Calculated properties

[PBE] YBi2 intermetallic (space group Cmce, No. 64): DOS within ~0.4 eV of EF = 0.416 states/eV per atom
[PBE] Mo9PtNiCu intermetallic (space group P4mm, No. 99): DOS within ~0.4 eV of EF = 0.756 states/eV per atom
[PBEsol] Hf3Ti2NbN6 (hafnium titanium niobium nitride) (space group Amm2, No. 38), +3% uniaxial strain along [100]: DOS within ~0.4 eV of EF = 0.385 states/eV per atom, E(ε) − E(0) = 16.07 meV atom⁻¹, tension-positive uniaxial stress = 15.65 GPa
[PBEsol] MnPd2 intermetallic (space group Pnma, No. 62), +0.5% uniaxial strain along [001]: DOS within ~0.4 eV of EF = 0.551 states/eV per atom, highest spin moment of any atom = 3.768 Bohr magnetons, E(ε) − E(0) = 0.215 meV atom⁻¹, tension-positive uniaxial stress = 0.979 GPa [measured: unstrained MnPd2 (orthorhombic, Pnma): ordered moment = 4 μB (powder, for Mn, sample with 32 at% Mn, neutron diffraction)]
[PBE] TiTaW2Co12 (space group Amm2): DOS within ~0.4 eV of EF = 0.932 states/eV per atom
[LDA] FeCoNi2B4 (iron cobalt nickel boride) (space group Pmm2, No. 25), Pmm2 order with 60% unlike pairs: DOS within ~0.4 eV of EF = 0.475 states/eV per atom, near-EF spin polarization = -8.29 %, highest spin moment of any atom = 1.313 Bohr magnetons
[r2SCAN] WMoN2 (tungsten molybdenum nitride) (space group P3m1, No. 156), -1.2% biaxial strain in the (0001) plane: DOS within ~0.4 eV of EF = 0.646 states/eV per atom
[PBEsol] RuCo2IrSi8 (ruthenium cobalt iridium silicide) (space group Pmmm, No. 47), at 12 GPa: DOS within ~0.4 eV of EF = 0.331 states/eV per atom
[GFN1-xTB (tight binding)] SnSi5C4Ge2 (space group P3m1, No. 156), +3% biaxial strain in the (10-10) plane: DOS within ~0.4 eV of EF = 0.137 states/eV per atom, E(ε) − E(0) = 20.75 meV atom⁻¹, direction-averaged in-plane stress σip (positive for tension) = 6.741 GPa
[PBEsol] In3SbBi2 (space group Pmm2, No. 25), -1% biaxial strain in the (001) plane (remark: doubtful): DOS within ~0.4 eV of EF = 0.270 states/eV per atom
[revPBE] ReTe2 (space group Pa-3) (remark: doubtful): DOS within ~0.4 eV of EF = 1.020 states/eV per atom
[PBE] Ta4Nb3C7 (tantalum niobium carbide) (space group R-3m, No. 166), -2% biaxial strain in the (0001) plane: DOS within ~0.4 eV of EF = 0.331 states/eV per atom, E(ε) − E(0) = 17.93 meV atom⁻¹, direction-averaged in-plane stress σip (positive for tension) = -13.15 GPa
[PBE] AuGaTe2 (gold gallium telluride) (space group P4/mmm, No. 123), P4/mmm order with 50% unlike pairs: DOS within ~0.4 eV of EF = 0.433 states/eV per atom
[r2SCAN] ZrWNi intermetallic (space group Imma, No. 74), no spin: DOS within ~0.4 eV of EF = 1.144 states/eV per atom, ΔE relative to the ferromagnetic (FM) start = 34.54 meV per Ni atom
[LDA] NbWMo2S8 (space group P-6m2), at 1 GPa: DOS within ~0.4 eV of EF = 0.185 states/eV per atom
[GFN1-xTB (tight binding)] Sn2Si5C2Ge5 (space group R3m, No. 160): DOS within ~0.4 eV of EF = 0.149 states/eV per atom
[PBE] Re3CuZn4 intermetallic (space group Im-3m, No. 229), on the lattice of Mn3CuZn4: DOS within ~0.4 eV of EF = 0.800 states/eV per atom
[PBE] LaNi2Zn intermetallic (space group P6_3/mmc, No. 194), +3% biaxial strain in the (10-10) plane: DOS within ~0.4 eV of EF = 0.700 states/eV per atom, E(ε) − E(0) = 12.74 meV atom⁻¹, direction-averaged in-plane stress σip (positive for tension) = 4.019 GPa
[PBE] CoAgCu intermetallic (space group P3m1, No. 156): DOS within ~0.4 eV of EF = 0.806 states/eV per atom, highest spin moment of any atom = 1.644 Bohr magnetons
[r2SCAN+rVV10] In2NiAg2Cu7 intermetallic (space group Pmm2, No. 25), on the lattice of Pt2NiAg2Cu7: DOS within ~0.4 eV of EF = 0.346 states/eV per atom
[PBE+U] LiF2 (lithium fluoride), nanosheet (remark: doubtful): DOS within ~0.4 eV of EF = 1.326 states/eV per atom
[r2SCAN] TiVO4 (titanium vanadium oxide) (space group Pmmm, No. 47), -1.5% biaxial strain in the (001) plane, other dimensions held: DOS within ~0.4 eV of EF = 0.303 states/eV per atom, near-EF spin polarization = 99.41 %, highest spin moment of any atom = 1.106 Bohr magnetons
[LDA] Ta3Nb2VN6 (space group P3), +1.2% biaxial strain in the (0001) plane: DOS within ~0.4 eV of EF = 0.162 states/eV per atom
[PBE+D3(BJ)] WNb3S7Se (space group P3m1), +1% biaxial strain in the (0001) plane, other dimensions held (remark: doubtful): DOS within ~0.4 eV of EF = 0.533 states/eV per atom
[PBE] NiPtAg2Cu4 (space group P4/mmm), +2.4% biaxial strain in the (001) plane: DOS within ~0.4 eV of EF = 0.458 states/eV per atom
[PBE+D3(BJ)] WMoTe4 (tungsten molybdenum telluride) (space group Pmn2_1, No. 31), +0.5% biaxial strain in the (001) plane: DOS within ~0.4 eV of EF = 0.332 states/eV per atom, E(ε) − E(0) = 0.575 meV atom⁻¹, direction-averaged in-plane stress σip (positive for tension) = 0.761 GPa
[PW91] Hf3Zr3Al6C10 (space group P3m1), at 10 GPa: DOS within ~0.4 eV of EF = 0.087 states/eV per atom
[PBEsol] Zr3TiZn8 (space group R3m), +1.5% uniaxial strain along [0001]: DOS within ~0.4 eV of EF = 0.994 states/eV per atom, E(ε) − E(0) = 1.291 meV atom⁻¹, tension-positive uniaxial stress = 2.283 GPa
[r2SCAN] Sn2WMoSe8 (tin tungsten molybdenum selenide) (space group Imm2, No. 44): DOS within ~0.4 eV of EF = 0.186 states/eV per atom
[PBEsol] LiGaVS4 (space group Imma): DOS within ~0.4 eV of EF = 0.459 states/eV per atom, near-EF spin polarization = 67.57 %, highest spin moment of any atom = 0.946 Bohr magnetons
[optB88-vdW] Zr2W3Ti3Si8 (zirconium tungsten titanium silicide) (space group Pmm2, No. 25), +1.5% uniaxial strain along [001]: DOS within ~0.4 eV of EF = 0.591 states/eV per atom
[PBEsol] cubic perovskite SrCrO3 (space group Pm-3m, No. 221) (remark: doubtful): DOS within ~0.4 eV of EF = 0.518 states/eV per atom